Computed values

* orthorhombic La4Au3Ge (Pmm2): r²SCAN shear modulus G 19 GPa, Young's modulus E 51 GPa
* Hf3Zr2N4 (C2/m): r²SCAN shear modulus G 125 GPa, Young's modulus E 317 GPa
* monoclinic Th5PSe4 (C2/m): r²SCAN shear modulus G 34 GPa, Young's modulus E 91 GPa
* hexagonal ZrTaB4 (P6/mmm): r²SCAN shear modulus G 229 GPa, Young's modulus E 539 GPa
* orthorhombic CuBe31O32 (Fmm2): r²SCAN shear modulus G 114 GPa, Young's modulus E 290 GPa
* monoclinic GdMo5O8 (P2_1/c): r2SCAN+U shear modulus G 57 GPa, Young's modulus E 146 GPa
* rhombohedral Dy2Cu12Ga5 (R-3m): r²SCAN shear modulus G 51 GPa, Young's modulus E 135 GPa
* orthorhombic Ti4InC2 (Cmcm): r²SCAN shear modulus G 104 GPa, Young's modulus E 257 GPa
* tetragonal Mn2Ir (P4/mmm): r²SCAN shear modulus G 102 GPa, Young's modulus E 251 GPa
* orthorhombic Zr3TlS (Cmcm): r²SCAN shear modulus G 40 GPa, Young's modulus E 107 GPa
* tetragonal PdAu3 (I4/mmm): r2SCAN+rVV10 shear modulus G 32 GPa, Young's modulus E 91 GPa
* triclinic Li4MnW3O12 (P1): r2SCAN+U shear modulus G 73 GPa, Young's modulus E 180 GPa
* trigonal SrZn2P2 (P-3m1): r²SCAN shear modulus G 47 GPa, Young's modulus E 115 GPa
* orthorhombic CaNbO3: PBEsol shear modulus G 79 GPa, Young's modulus E 207 GPa
* orthorhombic Ni3RhGe2 (Pmc2_1): r²SCAN shear modulus G 57 GPa, Young's modulus E 156 GPa
* tetragonal Ca3SnTe4 (P4/mmm): PBEsol shear modulus G 25 GPa, Young's modulus E 63 GPa
* tetragonal KLiZnTe2 (I-4m2): r²SCAN shear modulus G 11 GPa, Young's modulus E 29 GPa
* triclinic Cd31Be8TaTe40 (P1): r2SCAN+rVV10 shear modulus G 16 GPa, Young's modulus E 44 GPa
* orthorhombic Zr4AgN2 (Cmcm): r²SCAN shear modulus G 91 GPa, Young's modulus E 233 GPa
* tetragonal Na14AuCd (P4/mmm): r2SCAN+rVV10 shear modulus G 4 GPa, Young's modulus E 10 GPa
* tetragonal CaMn4Si2 (P4_2/mnm): r²SCAN shear modulus G 55 GPa, Young's modulus E 132 GPa
* monoclinic Co16Ru47Cd (Cm): r²SCAN shear modulus G 151 GPa, Young's modulus E 384 GPa
* MnAu3(BrO3)6 (P-1): r²SCAN shear modulus G 12 GPa, Young's modulus E 28 GPa
* orthorhombic Th2Ir5B4 (Fmmm): r²SCAN shear modulus G 125 GPa, Young's modulus E 321 GPa
* Cd2SnSiP4 (I-4): r²SCAN shear modulus G 36 GPa, Young's modulus E 93 GPa
* tetragonal Nb3P (P4_2/n): r²SCAN shear modulus G 77 GPa, Young's modulus E 205 GPa
* Mn3Cr2Si3O12 garnet: r2SCAN+U shear modulus G 78 GPa, Young's modulus E 204 GPa
* CuPSe (Pnma): r²SCAN shear modulus G 28 GPa, Young's modulus E 75 GPa
* MgFeGaO4 (Imma): r²SCAN shear modulus G 77 GPa, Young's modulus E 202 GPa
* monoclinic Cd16Be7MoO24 (Pm): r²SCAN shear modulus G 31 GPa, Young's modulus E 85 GPa
* orthorhombic Gd2Rh2Pb (Immm): r2SCAN+rVV10 shear modulus G 29 GPa, Young's modulus E 80 GPa
* NaErS2 (I41/amd): r2SCAN+rVV10 shear modulus G 43 GPa, Young's modulus E 104 GPa